DFT results

tetragonal Sc$_2$Cu$_2$Al in P4/mbm (on the lattice of Sc2Cu2In) was studied in r²SCAN, where its reflectance at 589 nm equals 57.51 %, its refractive index at 589 nm equals 2.728, its extinction coefficient k at 589 nm equals 3.432, its refractive index at 193 nm equals 1.309 and its extinction coefficient k at 193 nm equals 2.194. Within PBEsol, monoclinic Sc$_2$In$_2$Sb$_3$F$_3$ in C2 (remark: doubtful: it relaxed to a cell whose proportions differ from the given one's by over 8%) is found to have a reflectance at 589 nm of 51.13 %, a refractive index at 589 nm of 3.374, an extinction coefficient k at 589 nm of 2.913, a refractive index at 193 nm of 0.857 and an extinction coefficient k at 193 nm of 1.527. Within PBEsol, GaAlBi2 in Cm is found to have a reflectance at 589 nm of 41.30 %, a refractive index at 589 nm of 3.629, an extinction coefficient k at 589 nm of 1.817, a refractive index at 193 nm of 0.699 and an extinction coefficient k at 193 nm of 2.001. Within G0W0+BSE, monoclinic CdSnSi$_2$O$_7$ in C2 is found to have a reflectance at 589 nm of 8.208 % and a refractive index at 589 nm of 1.803. monoclinic Pb$_2$P$_2$O$_7$ in C2/m was studied in HSE06+BSE, where its reflectance at 589 nm equals 12.35 % and its refractive index at 589 nm equals 2.084. trigonal Ir$_4$NiCu in P3m1 (on the lattice of Co4NiCu) was studied in PBEsol, where its reflectance at 589 nm equals 73.14 %, its refractive index at 589 nm equals 2.759, its extinction coefficient k at 589 nm equals 5.192, its refractive index at 193 nm equals 1.227 and its extinction coefficient k at 193 nm equals 2.562. Within MVS, trigonal Sc$_3$As$_2$Se in P$\bar{3}$m1 (+1.5% uniaxial strain along [11-20]) is found to have a reflectance at 589 nm of 29.74 %, a refractive index at 589 nm of 3.008, an extinction coefficient k at 589 nm of 1.030, a refractive index at 193 nm of 1.766 and an extinction coefficient k at 193 nm of 1.567. Within r2SCAN-L, hexagonal Mn$_5$Co in P$\bar{6}$2m is found to have a reflectance at 589 nm of 72.83 %, a refractive index at 589 nm of 4.893, an extinction coefficient k at 589 nm of 6.107, a refractive index at 193 nm of 1.028 and an extinction coefficient k at 193 nm of 1.972.